DFT results

## GB diffusion of O in the Σ5 (310)[001] symmetric tilt GB of fcc Cu
DFT (PBEsol) results
remark: the same calculation in r2SCAN missed its lab check
energy change on segregation from the lowest-energy site in bulk Cu (negative if energetically favourable): -1.04 eV